Calculations on K6Si2H5S4F [P21, #4] with HSEsol yield a volume of 21.9 Å³/atom.
With r2SCAN, we obtain for Sr3Ge2 [P4/mbm, #127] a computed band gap of 0.00 eV.